First-principles data

crystal, symmetry, case, method, remark, result
WMoGe₂Si₂, #123, "neutral missing molybdenum atom, 24-atom cell", r2SCAN, -, density of states within about 0.4 eV of the Fermi level 0.203 states/eV per atom
BaCa₂MgSi₂O₈, #147, -, HSE06, -, calculated band gap 6.91 eV
RuRh2Pt6, C2/m, -, HSE06, -, density of states within about 0.2 eV of the Fermi level 1.013 states/eV per atom
ordered Zr₁.₂₅Ti₀.₇₅N, #25, "neutral titanium on the zirconium site (site 3 of 4), 36-atom cell", HISS, -, density of states within about 0.4 eV of the Fermi level 0.381 states/eV per atom
intermetallic MnFe₇ (100) surface, #65, 5.6 Å film, r2SCAN, -, work function 3.74 eV
Ti3FeRh2, P4/mmm, "(101) surface, 11.2 Å film", HISS, -, density of states within about 0.2 eV of the Fermi level 0.308 states/eV per atom
BaIrRhB2, I-4m2, "S substituting for B, 1 in 10", optB88-vdW, -, density of states within about 0.4 eV of the Fermi level 0.311 states/eV per atom
InGa7Se6S2, P3m1, "Pb substituting for In, 1 in 4", r2SCAN+D3(BJ), "doubtful: the moment doesn't fit the electron count, so bands are partly filled on this k-mesh", net spin moment of the cell 0.778 μB; largest spin moment on one atom 0.160 μB